Simulation summary

Ge5S2Se3 [R-3m] by PBEsol → atomic volume 21 Å³ per atom
In2 O1 [Pn-3m] by r²SCAN → atomic volume 21 Å³ per atom
Bi1 Ge1 Sb3 Te7 [P3m1] by r2SCAN+rVV10 (remark: doubtful: it includes the strain energy of another functional's geometry) → ΔE$_f$ -0.1 eV/atom
In1 N6 Sc4 Y1 [P4mm] by PBE0 → calculated smallest direct gap 1.833 eV